DFT results

compound; system; method; remark; 0 K thermochemical threshold energy [eV]
the gas-phase dissociative electron attachment e⁻ + ZnMe(hfac) → ZnMe⁻ + hfac; hfac: hexafluoroacetylacetonato; ωB97M-V//ωB97X-D3(BJ); not checked against measurements; 3.65
gas-phase dissociative electron attachment e⁻ + MoOCl(NMe2) → MoCl(NMe2) + O⁻; -; PBE0-D3(BJ)//ωB97X-D3(BJ); "not checked against measurements; a ground state's spin is unsure"; 4.94
gas-phase dissociative electron attachment e⁻ + SiMe2(tBu) → SiMe2 + tBu⁻; -; B2GP-PLYP-D3(BJ)//ωB97X-D3(BJ); not checked against measurements; 2.45
electron-induced dipolar dissociation of gaseous CF3Cl into F⁻ and CF2Cl⁺; -; PBE0-D3(BJ)//ωB97X-D3(BJ); not checked against measurements; 10.41
dissociative attachment process e + ZrCl4(AsH3) → Cl⁻ + ZrCl3(AsH3) in the gas phase; -; r²SCAN-D4//ωB97X-D3(BJ); not checked against measurements; 1.20
gas-phase dissociative ionization e⁻ + IrCp(CO)(CNMe) → Ir(CO)(CNMe) + Cp⁺ + 2 e⁻; CNMe: methyl isocyanide; r²SCAN-D4//ωB97X-D3(BJ); not checked against measurements; 11.99
gas-phase dissociative ionization e⁻ + SiMe2(CF3) → SiMe2 + CF3⁺ + 2 e⁻; -; ωB97M-V//ωB97X-D3(BJ); not checked against measurements; 11.55
gas-phase ion-pair formation e⁻ + SiH2(OMe2) → SiH2⁻ + Me2O⁺ + e⁻; -; r²SCAN-D4//ωB97X-D3(BJ); not checked against measurements; 9.00